Calculated properties

reaction Ru(dmbd)(CO)3* → Ru(dmbd)(CO)2* + CO* on Ru(10-15), dmbd: 2,3-dimethylbutadiene by harmonic transition-state theory on optB88-vdW//rev-vdW-DF2 (remark: the same calculation in rev-vdW-DF2 missed its lab check on barriers; it probably has a faster way to split) => log10 of the rate constant of the forward reaction in s⁻¹ at 200 °C 10.5, log10 of the rate constant of the forward reaction in s⁻¹ at 300 °C 11.0, log10 of the rate constant of the forward reaction in s⁻¹ at 400 °C 11.3, log10 of the reactive sticking coefficient at 300 °C 0.0
dissociation of adsorbed MoO(OH)I$_{2}$ into adsorbed MoO$_{2}$I$_{2}$ and H on Mo(111) by harmonic transition-state theory on rev-vdW-DF2 (remark: this method missed its lab check on barriers; the barrier may be far too high, as the path may not begin at the reactant's lowest pose) => log10 of the rate constant of the forward reaction in s⁻¹ at 200 °C -4.6, log10 of the rate constant of the forward reaction in s⁻¹ at 300 °C -1.6, log10 of the rate constant of the forward reaction in s⁻¹ at 400 °C 0.5
the reaction SiCl2N(C(CH3)(NCH3))(CH3)* → Me-amd* + SiCl2* on Ni-terminated δ-Ni2Si(100) (axes b < a < c), Me-amd: N,N'-dimethylacetamidinate by harmonic transition-state theory on rev-vdW-DF2 (remark: this method missed its lab check on barriers) => log10 of the rate constant of the forward reaction in s⁻¹ at 200 °C 8.9, log10 of the rate constant of the forward reaction in s⁻¹ at 300 °C 9.5, log10 of the rate constant of the forward reaction in s⁻¹ at 400 °C 9.9, log10 of the site-normalized backward rate constant in s⁻¹ at unit coverages, 300 °C 10.2
Hf(NH$_{2}$)Cl$_{4}$(ads) → Hf(NH$_{2}$)Cl$_{3}$(ads) + Cl(ads) on HfN(100) with mixed Hf/N termination by harmonic transition-state theory on rev-vdW-DF2 (remark: this method missed its lab check on barriers; the program warned about an electronic state) => log10 of the rate constant of the forward reaction in s⁻¹ at 200 °C 5.3, log10 of the rate constant of the forward reaction in s⁻¹ at 300 °C 6.6, log10 of the rate constant of the forward reaction in s⁻¹ at 400 °C 7.5, log10 of the site-normalized backward rate constant in s⁻¹ at unit coverages, 300 °C 2.8
reaction cyclo[CH(Si)CHCHCHCH]* → (Cp)* + Si* on Si-terminated ZrSi2(021) (axes c < a < b) by harmonic transition-state theory on RPBE//rev-vdW-DF2 (remark: the saddle has no imaginary mode on a rigid slab) => log10 of the rate constant of the forward reaction in s⁻¹ at 200 °C 7.0, log10 of the rate constant of the forward reaction in s⁻¹ at 300 °C 7.9, log10 of the rate constant of the forward reaction in s⁻¹ at 400 °C 8.5, log10 of the site-normalized backward rate constant in s⁻¹ at unit coverages, 300 °C 9.2
IrCl(CO)$_{3}$* dissociation into IrCl(CO)$_{2}$* and CO* on Ir(111) by harmonic transition-state theory on optB88-vdW//rev-vdW-DF2 (remark: the same calculation in rev-vdW-DF2 missed its lab check on barriers; it probably has a faster way to split) => log10 of the rate constant of the forward reaction in s⁻¹ at 200 °C 12.4, log10 of the rate constant of the forward reaction in s⁻¹ at 300 °C 12.4, log10 of the rate constant of the forward reaction in s⁻¹ at 400 °C 12.4, log10 of the site-normalized backward rate constant in s⁻¹ at unit coverages, 300 °C 6.9, log10 of the reactive sticking coefficient at 300 °C 0.0
CCC* → C2* + C* on Rh(211) by harmonic transition-state theory on RPBE//rev-vdW-DF2 => log10 of the rate constant of the forward reaction in s⁻¹ at 200 °C 2.6, log10 of the rate constant of the forward reaction in s⁻¹ at 300 °C 4.4, log10 of the rate constant of the forward reaction in s⁻¹ at 400 °C 5.7, log10 of the site-normalized backward rate constant in s⁻¹ at unit coverages, 300 °C -4.0
reaction Ti(CH3CH(CH3)O)4* → Ti(CH3CH(CH3)O)3(CH3C(CH3)O)* + H* on Si-terminated C54-TiSi2(111) by harmonic transition-state theory on r2SCAN+rVV10//rev-vdW-DF2 (remark: the same calculation in rev-vdW-DF2 missed its lab check on barriers; DFT didn't follow the whole path) => log10 of the rate constant of the forward reaction in s⁻¹ at 200 °C 2.3, log10 of the rate constant of the forward reaction in s⁻¹ at 300 °C 4.1, log10 of the rate constant of the forward reaction in s⁻¹ at 400 °C 5.4, log10 of the site-normalized backward rate constant in s⁻¹ at unit coverages, 300 °C 9.3, log10 of the reactive sticking coefficient at 300 °C -0.4